Simulation summary

We ran r2SCAN meta-GGA on Os solute in hexagonal hafnium metal (space group No. 194) (remark: this method missed its lab check on differences between solutes) and found that its equilibrium activation energy for diffusion by the vacancy mechanism, relative to its most stable site is 3.39 eV.

We ran optB86b-vdW on r2SCAN geometries on Ca solute in cubic molybdenum (space group No. 229) (remark: the same calculation in r2SCAN missed its lab check on differences between solutes) and found that its equilibrium activation energy for diffusion by the vacancy mechanism, relative to its most stable site is 3.86 eV.

We ran RPBE on r2SCAN geometries on Na solute in hexagonal titanium (space group No. 194) (remark: the same calculation in r2SCAN missed its lab check on differences between solutes; this route is in doubt) and found that its equilibrium activation energy for diffusion by the vacancy mechanism, relative to its most stable site is 2.45 eV.